Computed values

ordered HfTe0.5Se0.5S, two-dimensional (2D) nanosheet, biaxial strain ε∥ = +0.5% by LDA -> orientationally averaged effective hole mass (harmonic average) 0.200 m_e
B4N3P (space group Amm2) by r2SCAN (remark: doubtful) -> orientationally averaged effective hole mass (harmonic average) 0.452 m_e
monoclinic ordered Ge0.5Si2.5N4 (space group Pm, no. 6), (010) in-plane biaxial strain of -3% by GFN1-xTB (tight binding) -> orientationally averaged effective hole mass (harmonic average) 1.715 m_e, strain energy 25.56 meV per atom, avg. in-plane stress (+ = tension) -12.09 GPa
Ru2Ge3 (space group P-4c2) by LDA -> orientationally averaged effective hole mass (harmonic average) 0.270 m_e
orthorhombic ordered AlP0.5As0.25Sb0.25 (space group Pmm2, no. 25), P = 3 GPa by GLLB-SC -> orientationally averaged effective hole mass (harmonic average) 0.383 m_e
orthorhombic BaAg2ZrTe4 (space group Cmm2, no. 35), uniaxial [010] strain of +1%, laterally clamped by PBE -> orientationally averaged effective hole mass (harmonic average) 0.586 m_e, strain energy 0.529 meV per atom, uniaxial stress (tension positive) 0.550 GPa
hexagonal K3Sb (tripotassium antimonide) (space group P63/mmc, no. 194), P = 2 GPa by vdW-DF2 (remark: doubtful) -> orientationally averaged effective hole mass (harmonic average) 1.163 m_e
cubic Pb2SnTiO6 (space group Fm-3m, no. 225), -2.25% biaxial (001) strain at constant perpendicular cell length by PBEsol+U -> orientationally averaged effective hole mass (harmonic average) 0.473 m_e, strain energy 18.05 meV per atom, avg. in-plane stress (+ = tension) -10.71 GPa
trigonal SnSi5C6 (space group P3m1, no. 156), +2.4% biaxial (0001) strain at constant perpendicular cell length by GLLB-SC -> orientationally averaged effective hole mass (harmonic average) 0.700 m_e
cubic ordered Ge2.5Si0.5N4 (space group F-43m, no. 216), -3% biaxial (001) strain at constant perpendicular cell length by PBEsol -> orientationally averaged effective hole mass (harmonic average) 0.691 m_e
monoclinic ordered In0.25Al0.75P0.5As0.5 (space group Pm, no. 6), +2.4% biaxial (001) strain at constant perpendicular cell length by LDA -> orientationally averaged effective hole mass (harmonic average) 0.167 m_e
trigonal ordered Ge0.25Si0.75O2 (space group P3, no. 143) by PBE -> orientationally averaged effective hole mass (harmonic average) 1.858 m_e